DFT results

r2SCAN predicts that an O atom (bonded to 3 Ga; 3.55 Å from the defect) at interstitial H (charge -1; as a hydroxyl; nearest metals Ga at 2.4 Å, Ga at 2.4 Å, Ga at 2.6 Å, Ga at 2.6 Å and Ga at 2.6 Å) in am-Ga2O3 (remark: such values missed their lab check; a learned potential made the glass; metals trap two of the electrons; includes a lasting rearrangement of the glass) has a quadrupole coupling C_Q of ¹⁷O of 4.92 MHz and a field-gradient asymmetry η of 0.33.

rev-vdW-DF2 gives an antiparallel bilayer of MgBr2 on HfSe2 in AbC AcB stacking (sites lettered from the bottom, anions in capitals, strained to a common lattice) (remark: not checked against measurements; sensitive to the choice of valence shells) an interlayer spacing between the facing atomic planes of 3.191 Å.

optB88-vdW//rev-vdW-DF2 predicts that the dissociation of adsorbed CHCCHCC into adsorbed CCCHCC and H on the Al/Ru-terminated RuAl(110) surface (remark: the same calculation in rev-vdW-DF2 missed its lab check) has an activation barrier from the adsorbed reactant of 0.96 eV.

LAK on r2SCAN geometries gives an O atom (bonded to 3 Ga; 3.31 Å from the defect) at an O vacancy (charge 0; the missing O was bonded to 1 In and 2 Ga; nearest metals Ga at 1.4 Å, In at 1.7 Å, Ga at 2.6 Å, Ga at 3.5 Å and Ga at 3.5 Å) in amorphous In-Ga oxide (In:Ga = 1:5) (remark: such values missed their lab check; a learned potential made the glass; includes a lasting rearrangement of the glass) a quadrupole coupling C_Q of ¹⁷O of 4.64 MHz.

PBEsol on HSE06 geometries predicts that a calcium–zirconium defect pair (Ca(Y)–Zr(Y)) in bixbyite Y2O3 (charge +1, spin 1/2, on the Y site with 6 O at a mean 2.28 Å and the Y site with 6 O at a mean 2.28 Å, about C1 symmetry, nucleus: Zr with 6 O at 2.07 to 2.22 Å, part of the defect, 5.59 Å from the atom with the most spin) (remark: the isotropic part lacks core polarization) has an axial ⁹¹Zr hyperfine coupling b (A∥ = a + 2b) of -0.03 MHz.

ωB97X-D3(BJ) gives an intermediate of the gas-phase ligand swap HfF4 + Al(N(CH3)2)3 → Hf(N(CH3)2)F3 + Al(N(CH3)2)2F (singlet spin state, old bonds retained alongside the new) a Hf-F distance (bond that the reaction breaks) of 2.24 Å, a Hf-F Mayer bond order (bond that the reaction breaks) of 0.33, a Al-N distance (bond that the reaction breaks) of 1.88 Å, a Al-N Mayer bond order (bond that the reaction breaks) of 0.75, a Hf-N distance (bond that the reaction forms) of 2.36 Å and a Hf-N Mayer bond order (bond that the reaction forms) of 0.45.

optB86b-vdW on r2SCAN geometries gives rhenium on the tantalum site in Ta2AlC (space group P6_3/mmc) (remark: not checked against measurements) a solution energy (against bulk Re and bulk Ta) of 1.49 eV.

ωB97X-D3(BJ) gives the reactant adduct of the vapor-phase abstraction step AlCl3 + GeH3 → AlCl2 + GeH3Cl (calculated as a doublet) a Al-Cl distance (bond that the reaction breaks) of 2.09 Å, a Al-Cl Mayer bond order (bond that the reaction breaks) of 1.19, a Ge-Cl distance (bond that the reaction forms) of 3.62 Å and a Ge-Cl Mayer bond order (bond that the reaction forms) of 0.04.

r2SCAN on HSE06 geometries predicts that vanadium on the hafnium site in monoclinic HfO2 (space group P2_1/c) (charge -1, spin 1, about C1 symmetry, nucleus: V with 7 O at 2.02 to 2.30 Å, part of the defect and with the most spin) (remark: transition-metal guests' couplings missed their lab check; the orbital term is left out, and may be large) has an isotropic ⁵¹V hyperfine coupling a of -113 MHz and an axial ⁵¹V hyperfine coupling b (A∥ = a + 2b) of 21.1 MHz.

transition-state theory on r2SCAN+rVV10 predicts that the etch step (*Ge)GeCl3 + Br(g) → *Ge• + GeBrCl3(g) (Br• breaking the last Ge-Ge back bond; once the site has reacted with 2 Cl2) on Ge(100)(2×1)-Cl, one Cl atop each dimer atom (surface area of 1.28 nm² per cell) (remark: this method missed its lab check on barriers; includes the strain of a crowded layer; semilocal DFT tends to lower or remove radicals' barriers) has a log10 of the rate constant of crossing the barrier in s⁻¹ (from the adsorbed state, 25 °C) of 4.8, a log10 of the rate constant of crossing the barrier in s⁻¹ (from the adsorbed state, 250 °C) of 8.1 and a log10 of the rate constant of crossing the barrier in s⁻¹ (from the adsorbed state, 600 °C) of 9.9.

PBEsol predicts that the band of the Mo-C stretch of C bonded to three Mo, O and Ru (one mode per cell) at the reacting site after the step Ru(dmbd)(CO)3 → Ru(dmbd)(CO)2* + CO* (dmbd = 2,3-dimethylbutadiene) on pristine Mo(110) slab (in-plane cell area of 1.1 nm²) (remark: not checked against measurements; the product may have lower forms) has an infrared intensity (per cell, field normal to the surface) of 0.5 km/mol.

ωB97M-V//r2SCAN+rVV10 gives atomic N adsorbed on hydroxylated MgO(111), with 13.1 bridging OH per nm² (adsorbate loading of 1.09 per nm²) (remark: not checked against measurements; at best metastable, as a reacted form is lower in r2SCAN+rVV10) an adsorption energy (negative if bound) of -0.07 eV and an adsorption energy (against half a free N2 molecule) of 4.94 eV.

r2SCAN+rVV10 predicts that a Si dangling bond (backed by three O) near the interface of SiO2 on Si0.5Ge0.5(001) strained to Si (3.6 Å into the amorphous SiO2 from interface 2, total charge 0, reaction: Si-H + NH3 → Si-NH2 + H2) (remark: one path at one site in one model; the reactants have a lower arrangement; the products have a lower arrangement; not checked against measurements) has a reaction energy (final less initial state) of -0.30 eV.

optB88-vdW//rev-vdW-DF2 predicts that the CCHCHCHC adsorbate on the CoAl(110) slab with mixed Al–Co termination and a pre-existing Al adlayer of 13.2 atoms/nm² (in-plane cell area 0.91 nm²) (remark: the same calculation in rev-vdW-DF2 missed its lab check on clean surfaces) has a formation energy (against CH4(g) and H2(g)) of 5.71 eV and a change in adsorption energy from the clean surface (positive if weaker) of 0.97 eV.

HSE06 gives a Ga dangling bond (backed by two As and one O) with Si in place of the Ga near the interface of Al2O3 on Ga-terminated GaAs(001) (0.7 Å from interface 1 into the GaAs, whose upper (001) face is cation-terminated and abuts Al2O3) (remark: one site in one model; this method missed its lab check) an isotropic Si-29 hyperfine coupling of the atom with the most spin (charge state +1) of -586.4 MHz.

ωB97M-V/SMD//B3LYP-D4 predicts that the aqueous cleavage of the Hf-O bond of Hf(OH)3-OSi(OH)3 (a cluster model of a silicate of Hf) by HF (3 further explicit waters, etchant at 1 mol/L, a path on which the metal first binds the new group) (remark: this method missed its lab check; the metal has fewer neighbors than in many solids, so may react far more easily than its film; the metal may hold too few waters; ωB97M-V's barriers on metals are below measured ones; forms with a further bridge, which can be much lower, were left out) has a gas-phase electronic part of the Gibbs energy barrier at 25 °C of 42.1 kJ/mol, a continuum solvation part of the Gibbs energy barrier at 25 °C of 18.2 kJ/mol and an entropic (-TΔS) part of the Gibbs energy barrier at 25 °C of 4.4 kJ/mol.